## BaNi3Si2 [P63/mmc]
DFT-r2SCAN results
remark: metallic, and in good metals electrons carry most of the heat
Pugh's ratio B/G: 2.54
P-wave velocity V_P: 4.97 km/s
transverse sound velocity: 2.52 km/s
average speed of sound: 2.83 km/s
Debye temperature θ_D: 329 K
κ_L,min: 0.85 W/m·K

## LaMgNi8B2 [P6/mmm]
DFT-r2SCAN results
main component V_zz of the EFG tensor at La: 1.32 ×10²¹ V/m²
quadrupole asymmetry parameter for lanthanum: 0.00
absolute value of the nuclear quadrupole coupling constant of lanthanum: 6.57 MHz
position of the highest-frequency peak in the lanthanum NQR spectrum: 1.41 MHz
main component V_zz of the EFG tensor at Mg: 0.49 ×10²¹ V/m²
quadrupole asymmetry parameter for magnesium: 0.00